| Crystal | Space group | Functional | Remark | Result |
|---|---|---|---|---|
| CuCrO(PO4) | C2/c | r²SCAN | - | maximum local magnetic moment 2.40 μB; saturation magnetic polarisation Js 0.27 T; energy of the lowest non-ferromagnetic order relative to the ferromagnetic state -43 meV per magnetic atom |
| TiCuH | P4/nmm | r²SCAN | - | maximum local magnetic moment 0.32 μB; saturation magnetic polarisation Js 0.00 T; magnitude of the spin polarization at the Fermi level 0.0 %; energy of the lowest non-ferromagnetic order relative to the ferromagnetic state -6.5 meV per magnetic atom |
| Na2CuFe2O6 (sodium copper iron oxide) | C2 | r²SCAN | - | maximum local magnetic moment 3.77 μB; saturation magnetic polarisation Js 0.00 T; energy of the lowest non-ferromagnetic order relative to the ferromagnetic state -42 meV per magnetic atom |
| Gd4Pt5 | P-62m | PBE | - | maximum local magnetic moment 6.95 μB; saturation magnetic polarisation Js 0.00 T; magnitude of the spin polarization at the Fermi level 0.0 %; energy of the lowest non-ferromagnetic order relative to the ferromagnetic state 0.0 meV per magnetic atom |
| Ca2Ni3O6 (calcium nickel oxide) | C2/m | r²SCAN+U | the magnetic order is undecided | maximum local magnetic moment 1.67 μB; saturation magnetic polarisation Js 0.00 T; energy of the lowest non-ferromagnetic order relative to the ferromagnetic state 0.0 meV per magnetic atom |
| Co6P | P4/mmm | r²SCAN | - | maximum local magnetic moment 2.10 μB; saturation magnetic polarisation Js 1.39 T; magnitude of the spin polarization at the Fermi level 66 %; energy of the lowest non-ferromagnetic order relative to the ferromagnetic state 311 meV per magnetic atom |
| Mn2PI | P-3m1 | r²SCAN+rVV10 | - | maximum local magnetic moment 4.28 μB; saturation magnetic polarisation Js 0.00 T; energy of the lowest non-ferromagnetic order relative to the ferromagnetic state -313 meV per magnetic atom |
| Mn(HCO3)2 | P2_1/c | r²SCAN+U+rVV10 | - | maximum local magnetic moment 4.23 μB; saturation magnetic polarisation Js 0.00 T; energy of the lowest non-ferromagnetic order relative to the ferromagnetic state -8 meV per magnetic atom |